First-principles data

1. a free-standing (111) film of 5 cation layers cut from non-polar orthorhombic (Pbcn) ZrO2, indexed on a 5.0 × 5.6 × 5.2 Å cell, with 1 HF taken up on each face per 48 Å² cell: one-shot HSE06 on r2SCAN+rVV10 orbitals and geometries (remark: not checked against measurements; the Pbcn crystal isn't quite a minimum; it may have no barrier to the lower form; sensitive to the arrangement of H; only metastable; the k-mesh can miss a band edge) electron affinity (from the bulk band edge, mean of both faces) 2.35 eV
2. beta-Ga₂O₃ [#12], complex of an O vacancy defect and H at an interstitial site (Vac_O–Hᵢ), on the O site with 3 Ga neighbours at a mean 1.91 Å, net spin 0 μB at charge +3 and 1 μB at charge +2, in a metastable form at charge +3: HISS (remark: it has rearranged away from the named sites; one charge is never the lowest (negative U); the pair isn't bound at some charges; such values missed their lab check) relaxation energy (charge +3, from the geometry of charge +2) 2.05 eV
3. cubic In₂O₃, Gaᵢ diffusion, path: the lowest for long-range travel, charge +3: PBEsol (remark: a rival form or path lies close; not checked against measurements) migration volume (positive if pressure raises the barrier) -3.7 Å³, slope of the migration barrier with tensile biaxial strain in the (001) plane (minimum over orientations) -31 meV/%, slope of the migration barrier with tensile biaxial strain in the (001) plane (maximum over orientations) 87 meV/%, slope of the migration barrier with tensile strain under uniaxial stress along [110] (minimum over orientations) -51 meV/%, slope of the migration barrier with tensile strain under uniaxial stress along [110] (maximum over orientations) 100 meV/%
4. NH₄⁺-assisted Ge–O cleavage by aqueous HF₂⁻ in the Ge(OH)₃-OGe(OH)₃ model of GeO₂, 3 further explicit waters, etchant at 1 mol/L, its parts already together, associative path: ωB97M-V/C-PCM//B3LYP-D4 (remark: this method missed its lab check; in ωB97M-V/SMD it lies below a neighboring minimum, so is no barrier from that side) Gibbs energy of the second transition state relative to the separated reactants (H transfer, 25 °C) 0.6 kJ/mol
5. amorphous In-Ga-Zn oxide (In:Ga:Zn = 3:1:2), O atom (of a hydroxyl; neighbours In at 2.17 Å (which has 5 O), In at 2.29 Å (5 O), In at 2.38 Å (5 O); H at 0.972 Å; 0.97 Å from the defect) at an O vacancy holding two H (charge +2; as one H on metal and a hydroxyl; the missing O was bonded to 4 In; nearest metals In at 2.0 Å, In at 2.2 Å, In at 2.3 Å, In at 2.5 Å and Ga at 3.5 Å): HSE06 on r2SCAN geometries (remark: such values missed their lab check; a learned potential made the glass; includes a lasting rearrangement of the glass) quadrupole coupling C_Q of ¹⁷O -6.01 MHz, field-gradient asymmetry η 0.37
6. polar orthorhombic (Pca21) ZrO2 with Ti on 12.5% of the cation sites, (001) film at +2% biaxial strain, one quasi-random Zr28Ti4O64 cell, single domain, axis 1 the long one and 3 along the polarization as counted from fluorite: LDA (remark: not checked against measurements) piezoelectric constant d33,f of a clamped film (along its normal) -8.22 pm/V
7. SiHN(CH₃)₂* -> SiN(CH₃)₂* + H* on IrSi(011) with Si termination, in the b < a < c setting: rev-vdW-DF2 (remark: the saddle has no imaginary mode on a rigid slab) Si-H distance in the transition state (breaking bond) 1.71 Å, net Bader charge on the adsorbate in the transition state 0.79 e, zero-point correction to the forward barrier -0.06 eV
8. Rh(111) (clean surface), surface Rh atom (bonded to 9 Rh, and to F of the adsorbate; 0.1 Å above the adsorbate-free surface's top heavy atom; one of 3 alike) beside intact adsorbed TiF4, coverage 1.01 per nm²: RPBE ΔSCF on r2SCAN+rVV10 geometries (remark: its lab check passed, but had no case like this) core-level Rh 3d5/2 binding energy (from the Fermi level, calibrated to one measured line) 306.94 eV, core-level Rh 3d5/2 binding-energy shift (relative to the substrate's own line) -0.28 eV